GaRh2Se4 [Fd-3m] by r2SCAN -> mean Ga Bader volume 19.1 Å³, mean Rh Bader volume 15.8 Å³, mean Se Bader volume 24.5 Å³
tetragonal Pd8Ga [I4/mmm] by r2SCAN -> ε2^inter(3 eV) 9.6, ε2^inter(5 eV) 5.1
orthorhombic CdC2H3PO3·H2O [Pmn21] by r²SCAN+rVV10 -> phosphorus 3p occupation number per atom 1.3, P 3p-band center vs. VBM (occupied states) -5.02 eV, oxygen 2p occupation number per atom 5.1, O 2p-band center vs. VBM (occupied states) -3.03 eV
hexagonal Mg2Si (dimagnesium silicide) [P-62m] by r2SCAN -> compression modulus 61 GPa; vs observed: Mg2Si (Fm-3m): bulk modulus 55 GPa (Voigt average from measured stiffnesses)
orthorhombic Ba2YCu2CoO7 [Pmmm] by r²SCAN+U -> mean Ba Bader volume 22.0 Å³, mean Y Bader volume 11.8 Å³, mean Cu Bader volume 9.7 Å³, mean Co Bader volume 12.1 Å³, mean O Bader volume 12.4 Å³
tetragonal Y4AsSe3 [I4/mmm] by r2SCAN -> single-crystal elastic constant C11 205 GPa, single-crystal elastic constant C12 24.5 GPa, single-crystal elastic constant C13 24.3 GPa, single-crystal elastic constant C33 188 GPa, single-crystal elastic constant C44 28.1 GPa, single-crystal elastic constant C66 28.1 GPa
orthorhombic LaMgNiAl [Cmc21] by r2SCAN -> (ρλ)_max (worst transport axis) 33.1 ×10⁻¹⁶ Ω m²
tetragonal Y4AgIn [P4/mmm] by r2SCAN -> silver electric field gradient (Vzz) -2.23 ×10²¹ V/m², EFG asymmetry parameter η at the Ag site 0.00, indium electric field gradient (Vzz) -6.96 ×10²¹ V/m², EFG asymmetry parameter η at the In site 0.00, magnitude of e²qQ/h at the In site 130 MHz, In NQR frequency ν_NQR (highest line) 21.7 MHz